Cr1 Hf2 N4 Ti2 (space group Cm, no. 8)
functional: LDA
near-Fermi-level density of states (DOS, window half-width ≈ 0.4 eV): 0.427 states/eV per atom
degree of spin polarisation around E_F: -13.08 %
maximum local spin moment: 0.688 μB

Ni1 Sn1, (11-20) surface slab, about 14 Å thick
functional: HSE06
work function φ: 4.52 eV

Co1 Ir7 Ru4 (space group C2, no. 5)
functional: r2SCAN+rVV10
remark: doubtful: it includes the strain energy of another functional's geometry
energy relative to the composition-weighted average of RuCo2 and RuIr2 in their Immm forms: 2.957 meV atom⁻¹

yavapaiite-type BaHfP2O8, Ge(P), 1 in 6
functional: MS-B86bl
remark: doubtful: it includes the strain energy of another functional's geometry
ΔE_sub: 4.83 eV